{"formula": "(112̄4) twin boundary of WC (WC structure)", "xc": "DFT (r2SCAN)", "remark": "not checked against measurements; a lower structure may exist", "work of separation [J/m2]": 5.13}
{"formula": "Σ3 (112)[1-10] symmetric tilt grain boundary in diamond-cubic Si", "xc": "hybrid DFT (HSE06)", "remark": "not checked against measurements; a lower structure may exist", "work of separation [J/m2]": 2.97}
{"formula": "the Σ73 (981)[-111] symmetric tilt grain boundary in bcc Mo", "xc": "DFT (r2SCAN)", "remark": "not checked against measurements", "work of separation [J/m2]": 4.78}
{"formula": "the Σ31 (7-32)[11-2] symmetric tilt grain boundary in fcc Ir", "xc": "RPBE", "remark": "not checked against measurements", "work of separation [J/m2]": 3.78}
{"formula": "(118)[11̄0] symmetrical tilt grain boundary in C11b MoSi₂", "xc": "RPBE", "remark": "not checked against measurements", "work of separation [J/m2]": 2.61}
{"formula": "the (111) twin boundary in β-Ga2O3", "xc": "hybrid DFT (HSE06)", "remark": "not checked against measurements", "work of separation [J/m2]": 2.05}
{"formula": "the (50-51) twin boundary in WC-type MoP", "xc": "DFT (PBEsol)", "remark": "not checked against measurements; a lower structure may exist; may depend on the cell's size", "work of separation [J/m2]": 3.53}
{"formula": "(325̄2)-twin boundary in A3-structured Zr", "xc": "DFT (r2SCAN)", "remark": "not checked against measurements; r2SCAN puts another bulk phase lower; a lower structure may exist; the work of separation may be too high; may not be converged; may depend on the cell's size", "work of separation [J/m2]": 3.05}